| crystal | case | method | remark | result |
|---|---|---|---|---|
| silicon (space group Fd-3m) substitutionally doped with bismuth to 3.9×10²⁰ atoms/cm³ (0.781 atomic percent) | periodic array of neutral dopants, at the undoped r2SCAN lattice | DFT-r2SCAN | not checked against measurements | shift of the Fermi level relative to the conduction band edge due to spin-orbit coupling (rigid-band undoped host, same electron count) 0.000 eV |
| 4H-SiC (P63mc) with As on 2.08% of the C sites (1.0×10²¹ cm⁻³) | periodic array of neutral dopants, site beside 4 Si (hexagonal), at the undoped r2SCAN lattice, site symmetry 3m | DFT-r2SCAN | not checked against measurements; another form is close in energy, and other methods may prefer it | shift of the Fermi level relative to the conduction band edge due to spin-orbit coupling (rigid-band undoped host, same electron count) 0.000 eV |
| InP (F-43m) with Be on 6.25% of the In sites (1.2×10²¹ cm⁻³) | periodic array of neutral dopants, at the undoped r2SCAN+rVV10 lattice | DFT-r2SCAN | not checked against measurements | difference in Fermi level depth in the valence band (with SOC minus without, undoped host, rigid bands, equal hole count) 0.029 eV |
| InP:Te (F-43m, N_Te = 3.1×10²⁰ cm⁻³, 1.56% of P sites) | periodic array of neutral dopants, at the undoped r2SCAN+rVV10 lattice | DFT-r2SCAN | not checked against measurements | shift of the Fermi level relative to the conduction band edge due to spin-orbit coupling (rigid-band undoped host, same electron count) -0.002 eV |
| Si3Ge (P-4m2) with B on 2.08% of the Ge sites (2.5×10²⁰ cm⁻³) | ordered alloy, periodic array of neutral dopants, at the undoped r2SCAN lattice | DFT-r2SCAN | not checked against measurements | difference in Fermi level depth in the valence band (with SOC minus without, undoped host, rigid bands, equal hole count) 0.035 eV |
| Si$_3$Ge:Ga (P-4m2, 12.5% of Ge sites, [Ga] = 1.5×10²¹ cm⁻³) | ordered alloy, periodic array of neutral dopants, at the undoped r2SCAN lattice | DFT-r2SCAN | not checked against measurements | difference in Fermi level depth in the valence band (with SOC minus without, undoped host, rigid bands, equal hole count) 0.037 eV |
| MoS$_2$ (2H polytype, P63/mmc) containing 7.7×10²⁰ Nb atoms per cm³ on 4.17% of its Mo lattice sites | bulk layered crystal, periodic array of neutral dopants, at the undoped r2SCAN+rVV10 lattice | r2SCAN on r2SCAN+rVV10 geometries | not checked against measurements | difference in Fermi level depth in the valence band (with SOC minus without, undoped host, rigid bands, equal hole count) 0.000 eV |
| La-doped ZnO (P63mc, 6.25% of Zn sites substituted, 2.6×10²¹ cm⁻³) | periodic array of neutral dopants, at the undoped r2SCAN lattice | DFT-r2SCAN | not checked against measurements | shift of the Fermi level relative to the conduction band edge due to spin-orbit coupling (rigid-band undoped host, same electron count) 0.000 eV |
| In2O3 (Ia-3) with Hf on 3.12% of the In sites (9.5×10²⁰ cm⁻³) | periodic array of neutral dopants, site beside 6 O, at the undoped r2SCAN lattice, site symmetry 2 | DFT-r2SCAN | not checked against measurements; another form is close in energy, and other methods may prefer it | shift of the Fermi level relative to the conduction band edge due to spin-orbit coupling (rigid-band undoped host, same electron count) -0.001 eV |
| ZnO:Hf (P6₃mc) with [Hf] = 8.8×10²⁰ cm⁻³ (2.08% of Zn sites) | periodic array of neutral dopants, at the undoped r2SCAN lattice | DFT-r2SCAN | not checked against measurements | shift of the Fermi level relative to the conduction band edge due to spin-orbit coupling (rigid-band undoped host, same electron count) 0.000 eV |
| Ge-doped GaN (P63mc, 2.78% of Ga sites substituted, 1.2×10²¹ cm⁻³) | periodic array of neutral dopants, at the undoped r2SCAN lattice | DFT-r2SCAN | not checked against measurements | shift of the Fermi level relative to the conduction band edge due to spin-orbit coupling (rigid-band undoped host, same electron count) 0.000 eV |
| heavily gallium-doped silicon (Fd-3m, 3.12% of sites substituted, 1.5×10²¹ cm⁻³) | periodic array of neutral dopants, at the undoped r2SCAN lattice | DFT-r2SCAN | not checked against measurements | difference in Fermi level depth in the valence band (with SOC minus without, undoped host, rigid bands, equal hole count) 0.015 eV |
| crystalline Si$_3$Ge (P-4m2) with 7.5×10²⁰ cm⁻³ of Ga impurities at 6.25% Ge-site occupancy | ordered alloy, periodic array of neutral dopants, at the undoped r2SCAN lattice | DFT-r2SCAN | not checked against measurements | difference in Fermi level depth in the valence band (with SOC minus without, undoped host, rigid bands, equal hole count) 0.036 eV |
| Te-substituted 3C-SiC (F-43m, 1.56% of the Si sublattice, dopant concentration 7.6×10²⁰ cm⁻³) | periodic array of neutral dopants, at the undoped r2SCAN lattice | DFT-r2SCAN | not checked against measurements | shift of the Fermi level relative to the conduction band edge due to spin-orbit coupling (rigid-band undoped host, same electron count) 0.000 eV |
| InP (F-43m) with Se on 3.7% of the P sites (7.3×10²⁰ cm⁻³) | periodic array of neutral dopants, at the undoped r2SCAN+rVV10 lattice | DFT-r2SCAN | not checked against measurements | shift of the Fermi level relative to the conduction band edge due to spin-orbit coupling (rigid-band undoped host, same electron count) -0.002 eV |
| ZnO:F (P6₃mc) with [F] = 8.8×10²⁰ cm⁻³ (2.08% of O sites) | periodic array of neutral dopants, at the undoped r2SCAN lattice | DFT-r2SCAN | not checked against measurements | shift of the Fermi level relative to the conduction band edge due to spin-orbit coupling (rigid-band undoped host, same electron count) 0.000 eV |
| ZnO:Hf (P6₃mc) with [Hf] = 5.9×10²⁰ cm⁻³ (1.39% of Zn sites) | periodic array of neutral dopants, at the undoped r2SCAN lattice | DFT-r2SCAN | not checked against measurements | shift of the Fermi level relative to the conduction band edge due to spin-orbit coupling (rigid-band undoped host, same electron count) 0.001 eV |